{"formula": "CaMgAsBr", "sg": "Pmm2", "xc": "DFT-PBEsol", "polycrystalline transverse sound velocity [km/s]": 1.276, "Debye temperature ΘD from the average sound velocity [K]": 136.0}